Ge2 S3 Se4 Zn3 (C222<sub>1</sub>), (401) face
functional: r²SCAN
remark: may be polar
E<sub>surf</sub>: 0.47 J m-2

In2 Mo15 V2 (P4/mmm)
functional: r²SCAN
mass per unit volume: 9.48 g cm⁻³
energy above the lowest-energy combination of other phases: 75 meV/atom
cohesive energy: 5.17 eV per atom
DOS at E<sub>F</sub>: 0.70 per eV per atom